Computed values

The reaction SiMe3(NMe2) → SiMe3* + NMe2* (SiMe3(NMe2) = (dimethylamino)trimethylsilane) on amorphous Ta2O5 with 4.7 OH/nm² (1.27 nm² surface unit cell, gas-phase pressure of 10 Pa) was studied in transition-state theory on r2SCAN+rVV10 (remark: this method missed its lab check on sticking probabilities; one patch of a glass that a learned potential made; the slab has a lower form; with estimated vibrations), where its log10(A / s⁻¹) for the reaction from the adsorbed state at 250 °C equals 12.8 and its base-10 logarithm of the unimolecular rate constant from the adsorbed state in s⁻¹ at 250 °C equals 4.3.

The reaction [C6H6N]* + Ru(EtCp)2 → EtCp* + [C6H6N]Ru(EtCp) (Ru(EtCp)2 = bis(ethylcyclopentadienyl)ruthenium) at a full inhibitor layer of aniline (bound by aniline → C6H6N* + ½ H2; 3.5 per nm²), less one molecule per cell, on (110) face of tungsten with a half monolayer of atomic oxygen adsorbed in threefold hollow positions (2×1 periodicity) (1.70 nm² surface unit cell, gas-phase pressure of 10 Pa) was studied in transition-state theory on r2SCAN+rVV10 (remark: not checked against measurements; a lower path may exist; an inhibitor lifts off the surface, over an unknown barrier; from a constrained structure, not a true saddle; with estimated vibrations), where its log10(A / s⁻¹) for the reaction from the adsorbed state at 250 °C equals 13.5 and its base-10 logarithm of the unimolecular rate constant from the adsorbed state in s⁻¹ at 250 °C equals -21.3.

The reaction MoOCl3* + H2 → MoHCl3(OH)* on amorphous MoO3 with 4.1 OH per nm² (a model of molybdenum's native oxide), carrying the product of MoOCl4 → MoOCl3* + Cl* (1.46 nm² surface unit cell, gas-phase pressure of 10 Pa) was studied in transition-state theory on r2SCAN+rVV10 (remark: not checked against measurements; one patch of a glass that a learned potential made; the precursor's own reaction is doubtful; with estimated vibrations), where its log10(A / s⁻¹) for the reaction from the adsorbed state at 250 °C equals 8.7 and its base-10 logarithm of the unimolecular rate constant from the adsorbed state in s⁻¹ at 250 °C equals -12.2.

The reaction C5H7N2* + H2O → IMe + OH* at a full inhibitor layer of 1,3-dimethylimidazol-2-ylidene (bound by IMe → C5H7N2* + ½ H2; 3.8 per nm²) on pristine Ru(0001) (1.57 nm² surface unit cell, gas-phase pressure of 10 Pa) was studied in transition-state theory on r2SCAN+rVV10 (remark: this method missed its lab check on layers' densities and losses; may be too slow, as its settled product isn't used; with estimated vibrations), where its log10(A / s⁻¹) for the reaction from the adsorbed state at 250 °C equals 11.6 and its base-10 logarithm of the unimolecular rate constant from the adsorbed state in s⁻¹ at 250 °C equals 0.6.

The reaction [C6H5O]* + MoCl5 → Cl* + [C6H5O]MoCl4 at a full inhibitor layer of phenol (bound by phenol → C6H5O* + H*; 1.7 per nm²), less one molecule per cell, on a-Si3N4 with an areal density of 4.3 per nm² for NH2 and 4.3 per nm² for NH (1.16 nm² surface unit cell, gas-phase pressure of 10 Pa) was studied in transition-state theory on r2SCAN+rVV10 (remark: not checked against measurements; from a constrained structure, not a true saddle; its edge-sharing tetrahedra may be unusually reactive; its electronic state is in doubt; one patch of a glass that a learned potential made; the slab has a lower form; with estimated vibrations), where its log10(A / s⁻¹) for the reaction from the adsorbed state at 400 °C equals 13.2 and its base-10 logarithm of the unimolecular rate constant from the adsorbed state in s⁻¹ at 400 °C equals -5.7.

The reaction O-[C8H11O2Si]* + MoO2Cl2 → O-MoOCl2(O[C8H11O2Si])* at a full inhibitor layer of trimethoxy(phenyl)silane (bound by SiPh(OMe)3 + H* → SiC8H11O2* + CH4O; 1.8 per nm²) on amorphous Al2O3 with 7.2 OH/nm² (1.11 nm² surface unit cell, gas-phase pressure of 10 Pa) was studied in transition-state theory on r2SCAN+rVV10 (remark: not checked against measurements; a higher saddle may lie on the way; an unconfirmed saddle; one patch of a glass that a learned potential made; the slab has a lower form; with estimated vibrations), where its log10(A / s⁻¹) for the reaction from the adsorbed state at 400 °C equals 13.2 and its base-10 logarithm of the unimolecular rate constant from the adsorbed state in s⁻¹ at 400 °C equals 10.6.

Within transition-state theory on r2SCAN+rVV10, the reaction [C6H5N]H* + Si2Cl6 → [C6H5N]Si(SiCl3)Cl2* + HCl at a full inhibitor layer of aniline (bound by aniline → C6H6N* + ½ H2; 4.5 per nm²), less one molecule per cell, on clean TiN (100) facet (1.78 nm² surface unit cell, gas-phase pressure of 10 Pa) (remark: not checked against measurements; from a constrained structure, not a true saddle; with estimated vibrations) is found to have a log10(A / s⁻¹) for the reaction from the adsorbed state at 400 °C of 11.8 and a base-10 logarithm of the unimolecular rate constant from the adsorbed state in s⁻¹ at 400 °C of 1.4.

The reaction O-H* + HfCl4 → O-HfCl3* + HCl at a full inhibitor layer of (dimethylamino)trimethylsilane (bound by SiMe3(NMe2) + H* → SiC3H9* + C2H7N; 2.3 per nm²) on rutile SnO2(110) terminated by 4.7 terminal and 4.7 bridging OH groups per nm² (1.29 nm² surface unit cell, gas-phase pressure of 10 Pa) was studied in transition-state theory on r2SCAN+rVV10 (remark: not checked against measurements; from a constrained structure, not a true saddle; sensitive to the slab's thickness; with estimated vibrations), where its log10(A / s⁻¹) for the reaction from the adsorbed state at 250 °C equals 11.6 and its base-10 logarithm of the unimolecular rate constant from the adsorbed state in s⁻¹ at 250 °C equals -2.8.

The reaction Mo(CO)6 → Mo(CO)5* + CO* at a full inhibitor layer of trimethylamine (bound by NMe3 → C3H8N* + ½ H2; 3.3 per nm²) on pristine Mo(110) (1.54 nm² surface unit cell, gas-phase pressure of 10 Pa) was studied in transition-state theory on r2SCAN+rVV10 (remark: not checked against measurements; from a constrained structure, not a true saddle; the rate leaves out the wait in a deeper state, so may be far too fast; the top may be a constrained point on the way into the layer; the top may be too high; with estimated vibrations), where its log10(A / s⁻¹) for the reaction from the adsorbed state at 250 °C equals 9.4, its base-10 logarithm of the unimolecular rate constant from the adsorbed state in s⁻¹ at 250 °C equals 11.5, its log10 of the reverse rate constant in s⁻¹ at 250 °C equals -7.2 and its decadic logarithm of the reaction probability per incident molecule at 250 °C equals -1.2.

The reaction [C5H13O2Si]* + MoCl5 → Cl* + [C5H13O2Si]MoCl4* at a full inhibitor layer of trimethoxy(propyl)silane (bound by Si(nPr)(OMe)3 + H* → SiC5H13O2* + CH4O; 2.5 per nm²) on amorphous HfO2 with 6.7 OH/nm² (1.19 nm² surface unit cell, gas-phase pressure of 10 Pa) was studied in transition-state theory on r2SCAN+rVV10 (remark: not checked against measurements; an unconfirmed saddle; one patch of a glass that a learned potential made; with estimated vibrations), where its log10(A / s⁻¹) for the reaction from the adsorbed state at 400 °C equals 10.7 and its base-10 logarithm of the unimolecular rate constant from the adsorbed state in s⁻¹ at 400 °C equals 2.9.

Within transition-state theory on r2SCAN+rVV10, the reaction Ru(dmpd)* + H2 → RuH* + Hdmpd on a-TiO2:OH (4.1 per nm²) with O-Ru(dmpd)* from the O-H* + Ru(dmpd)2 → O-Ru(dmpd)* + Hdmpd step (1.46 nm² surface unit cell, gas-phase pressure of 10 Pa) (remark: not checked against measurements; one patch of a glass that a learned potential made; the precursor's own reaction is doubtful; with estimated vibrations) is found to have a log10(A / s⁻¹) for the reaction from the adsorbed state at 250 °C of 12.7 and a base-10 logarithm of the unimolecular rate constant from the adsorbed state in s⁻¹ at 250 °C of 10.1.

Within transition-state theory on r2SCAN+rVV10, the reaction Si2H6 → SiH2(SiH3)* + H* on germanium (100) surface, 2×1 dimer reconstruction, with one hydrogen atom on each dimer atom (1.28 nm² surface unit cell, gas-phase pressure of 10 Pa) (remark: this method missed its lab check on sticking probabilities; with estimated vibrations) is found to have a log10(A / s⁻¹) for the reaction from the adsorbed state at 250 °C of 13.1 and a base-10 logarithm of the unimolecular rate constant from the adsorbed state in s⁻¹ at 250 °C of -5.4.

Within transition-state theory on r2SCAN+rVV10, the reaction [C6H6N]* + HfCl4 → Cl* + [C6H6N]HfCl3* at a full inhibitor layer of aniline (bound by aniline → C6H6N* + ½ H2; 3.7 per nm²) on pristine Cu(110) (1.08 nm² surface unit cell, gas-phase pressure of 10 Pa) (remark: not checked against measurements; the top may be a constrained point on the way into the layer; with estimated vibrations) is found to have a log10(A / s⁻¹) for the reaction from the adsorbed state at 250 °C of 13.1 and a base-10 logarithm of the unimolecular rate constant from the adsorbed state in s⁻¹ at 250 °C of 5.0.

The reaction N-H* + RuCp2 → N-Ru(C5H5)* + CpH (RuCp2 = bis(cyclopentadienyl)ruthenium) on a-Si2N2O with mixed termination (1.7 NH2 + 3.4 OH + 3.4 NH per nm²) (1.18 nm² surface unit cell, gas-phase pressure of 10 Pa) was studied in transition-state theory on r2SCAN+rVV10 (remark: this method missed its lab check on sticking probabilities; its edge-sharing tetrahedra may be unusually reactive; one patch of a glass that a learned potential made; the slab has a lower form; with estimated vibrations), where its log10(A / s⁻¹) for the reaction from the adsorbed state at 250 °C equals 12.4 and its base-10 logarithm of the unimolecular rate constant from the adsorbed state in s⁻¹ at 250 °C equals -9.1.

The reaction O-H* + Ru(PhEt)(Et-chd) → O-Ru(Et-chd)(PhEt·H)* (Ru(PhEt)(Et-chd) = (1-ethyl-1,4-cyclohexadiene)(ethylbenzene)ruthenium) on OH-terminated α-cristobalite SiO2(101) (single silanols, 4.9 OH/nm²) (1.63 nm² surface unit cell, gas-phase pressure of 10 Pa) was studied in transition-state theory on r2SCAN+rVV10 (remark: this method missed its lab check on sticking probabilities; a lower path may exist; with estimated vibrations), where its log10(A / s⁻¹) for the reaction from the adsorbed state at 250 °C equals 12.5 and its base-10 logarithm of the unimolecular rate constant from the adsorbed state in s⁻¹ at 250 °C equals -4.6.

Within transition-state theory on r2SCAN+rVV10, the reaction Ru(tmm)(CO)3 → Ru(tmm)(CO)2* + CO* (Ru(tmm)(CO)3 = tricarbonyl(trimethylenemethane)ruthenium) at a full inhibitor layer of 3-hexyne (bound by hexyne → C6H9* + ½ H2; 3.4 per nm²) on pristine Co(0001) (1.47 nm² surface unit cell, gas-phase pressure of 10 Pa) (remark: not checked against measurements; from a constrained structure, not a true saddle; the top is only an upper limit; the top may be a constrained point on the way into the layer; with estimated vibrations) is found to have a log10(A / s⁻¹) for the reaction from the adsorbed state at 250 °C of 12.5 and a base-10 logarithm of the unimolecular rate constant from the adsorbed state in s⁻¹ at 250 °C of -10.2.

The reaction HfCp(NMe2)3 → Hf(NMe2)3* + C5H5* (HfCp(NMe2)3 = (cyclopentadienyl)tris(dimethylamido)hafnium) on clean TiC (100) facet (1.21 nm² surface unit cell, gas-phase pressure of 10 Pa) was studied in transition-state theory on r2SCAN+rVV10 (remark: this method missed its lab check on sticking probabilities; a higher saddle may lie on the way; a structure isn't fully relaxed; the saddle covers only part of the step; with estimated vibrations), where its log10(A / s⁻¹) for the reaction from the adsorbed state at 250 °C equals 12.8 and its base-10 logarithm of the unimolecular rate constant from the adsorbed state in s⁻¹ at 250 °C equals 1.4.

The reaction MoCl5 → MoCl4* + Cl* at a full inhibitor layer of (dimethylamino)trimethylsilane (bound by SiMe3(NMe2) → SiC5H14N* + ½ H2; 1.9 per nm²) on pristine Ir(111) (1.59 nm² surface unit cell, gas-phase pressure of 10 Pa) was studied in transition-state theory on r2SCAN+rVV10 (remark: not checked against measurements; from a constrained structure, not a true saddle; the adsorbed precursor is ionized, so this holds only at about one per cell; the inhibitors move aside, over an unknown barrier; the rate leaves out the wait in a deeper state, so may be far too fast; the top may be a constrained point on the way into the layer; the top may be too high; with estimated vibrations), where its log10(A / s⁻¹) for the reaction from the adsorbed state at 400 °C equals 11.4.

Within transition-state theory on r2SCAN+rVV10, the reaction [C4H9O3P]H* + MoO2Cl2 → [C4H9O3P]MoO2Cl* + HCl at a full inhibitor layer of butylphosphonic acid (bound by BuPO3H2 + OH* → PC4H10O3* + H2O; 1.4 per nm²) on amorphous WO3 with 4.1 × 10¹⁴ OH/cm² (model of W native oxide) (1.46 nm² surface unit cell, gas-phase pressure of 10 Pa) (remark: not checked against measurements; one patch of a glass that a learned potential made; with estimated vibrations) is found to have a log10(A / s⁻¹) for the reaction from the adsorbed state at 400 °C of 13.3 and a base-10 logarithm of the unimolecular rate constant from the adsorbed state in s⁻¹ at 400 °C of 9.3.

The reaction O-H* + HfCpCl3 → O-Hf(C5H5)Cl2* + HCl (HfCpCl3 = trichloro(cyclopentadienyl)hafnium) on amorphous RuO2 film on Ru(0001) bearing 3.8 OH/nm² (model of the native oxide on Ru) (1.57 nm² surface unit cell, gas-phase pressure of 10 Pa) was studied in transition-state theory on r2SCAN+rVV10 (remark: this method missed its lab check on sticking probabilities; a higher saddle may lie on the way; a structure isn't fully relaxed; includes a change of the surface's moments; one patch of a glass that a learned potential made; other bonds change too; with estimated vibrations), where its log10(A / s⁻¹) for the reaction from the adsorbed state at 250 °C equals 13.4 and its base-10 logarithm of the unimolecular rate constant from the adsorbed state in s⁻¹ at 250 °C equals -2.1.

The reaction Ru(tmm)(CO)3 → Ru(tmm)(CO)2* + CO (Ru(tmm)(CO)3 = tricarbonyl(trimethylenemethane)ruthenium) at a full inhibitor layer of butylphosphonic acid (bound by BuPO3H2 → PC4H10O3* + H*; 2.8 per nm²) on OH-covered wurtzite CoO(0001) (5.7 bridging OH/nm²) as a model for the native oxide on Co (1.40 nm² surface unit cell, gas-phase pressure of 10 Pa) was studied in transition-state theory on r2SCAN+rVV10 (remark: not checked against measurements; with estimated vibrations), where its log10(A / s⁻¹) for the reaction from the adsorbed state at 250 °C equals 13.0 and its base-10 logarithm of the unimolecular rate constant from the adsorbed state in s⁻¹ at 250 °C equals -10.1.

The reaction Si3H8 → SiH2(SiH3)* + SiH3* (opening one of the surface's Si-Si bonds) on Si(110) at 1 ML H coverage (one H on every top-layer Si) (1.25 nm² surface unit cell, gas-phase pressure of 10 Pa) was studied in transition-state theory on r2SCAN+rVV10 (remark: this method missed its lab check on sticking probabilities; with estimated vibrations), where its log10(A / s⁻¹) for the reaction from the adsorbed state at 250 °C equals 11.7 and its base-10 logarithm of the unimolecular rate constant from the adsorbed state in s⁻¹ at 250 °C equals -17.5.